Crystal; Case; Functional; Remark; Energy of the solute at its most stable segregation site minus that on a substitutional site in bulk HfO2 [eV]
Al_Hf at the (-111) twin boundary in monoclinic HfO2; defect charge -1, 1 atom per 1.32 nm² of GB plane; HSE06; "not checked against measurements; no finite-size charge correction; the two grains differ in potential"; -0.65